* Co$_{4}$NiSi$_{10}$ (space group I4/m, #87): GFN1-xTB (tight binding) frequency of the lowest Γ-point optical mode (negative values denote imaginary frequencies) 83.25 1/cm
* ordered Ge$_{1.5}$Si$_{1.5}$N$_{4}$ (space group Imm2, #44), uniaxial strain ∥ [100]: +1.5%: PBE+D3(BJ) (remark: doubtful) directionally averaged hole effective mass (harmonic mean) 0.775 m0